Simulation summary

## NaHf$_{2}$VF$_{11}$ (space group C2/m)
r²SCAN+SOC results
m$_{orb}$(V) for M ∥ [0.06 0 1]: -0.034 Bohr magnetons

## Fe$_{2}$Pt$_{9}$Zn (space group P4/mmm)
r²SCAN+SOC results
iron orbital moment m$_{orb}$ for S ∥ c: 0.051 Bohr magnetons
μ$_{orb}$ of Fe (spins ∥ b): 0.060 Bohr magnetons

## Ni$_{14}$PdCu (space group Amm2)
r²SCAN+SOC results
μ$_{orb}$ of Pd (spins ∥ b): 0.018 Bohr magnetons
palladium orbital moment m$_{orb}$ for S ∥ a: 0.015 Bohr magnetons

## Ti$_{2}$CrPd$_{9}$ (space group P4/mmm)
r²SCAN+SOC results
chromium orbital moment m$_{orb}$ for S ∥ c: -0.016 Bohr magnetons
chromium orbital moment m$_{orb}$ for S ∥ a: -0.006 Bohr magnetons

## Mn$_{5}$Sb (space group Cmmm)
r²SCAN+SOC results
antimony orbital moment m$_{orb}$ for S ∥ c: 0.003 Bohr magnetons
antimony orbital moment m$_{orb}$ for S ∥ a: 0.003 Bohr magnetons

## CuCrSnS$_{4}$ (space group Imma)
r²SCAN+SOC results
chromium orbital moment m$_{orb}$ for S ∥ a: -0.018 Bohr magnetons
chromium orbital moment m$_{orb}$ for S ∥ c: -0.018 Bohr magnetons

## HfMnSb (space group Pnma)
r²SCAN+SOC results
μ$_{orb}$ of Mn (spins ∥ b): 0.056 Bohr magnetons
hafnium orbital moment m$_{orb}$ for S ∥ c: -0.015 Bohr magnetons
manganese orbital moment m$_{orb}$ for S ∥ c: 0.056 Bohr magnetons

## Fe2CoRh (space group P4/mmm)
r²SCAN+SOC results
iron orbital moment m$_{orb}$ for S ∥ c: 0.062 Bohr magnetons
rhodium orbital moment m$_{orb}$ for S ∥ c: 0.061 Bohr magnetons
iron orbital moment m$_{orb}$ for S ∥ a: 0.063 Bohr magnetons
rhodium orbital moment m$_{orb}$ for S ∥ a: 0.063 Bohr magnetons

## Ni2Pd2Cu (space group Cmmm)
r²SCAN+SOC results
palladium orbital moment m$_{orb}$ for S ∥ a: 0.021 Bohr magnetons

## CoPd$_{2}$S$_{2}$ (space group Ibam)
r²SCAN+SOC results
m$_{orb}$(Co) for M ∥ [0.07 1 0.48]: 0.009 Bohr magnetons
m$_{orb}$(Pd) for M ∥ [0.07 1 0.48]: -0.001 Bohr magnetons
m$_{orb}$(Co) for M ∥ [0.10 −0.12 1]: 0.024 Bohr magnetons
m$_{orb}$(Pd) for M ∥ [0.10 −0.12 1]: 0.004 Bohr magnetons

## W2CrFe3 (space group R-3m)
r²SCAN+SOC results
tungsten orbital moment m$_{orb}$ for S ∥ c: 0.002 Bohr magnetons
tungsten orbital moment m$_{orb}$ for S ∥ a: -0.004 Bohr magnetons

## Hf2Co7 (space group Fmmm)
r²SCAN+SOC results
m$_{orb}$(Hf) for M ∥ [−0.07 0 1]: -0.020 Bohr magnetons
m$_{orb}$(Hf) for M ∥ [1 0 0.01]: -0.030 Bohr magnetons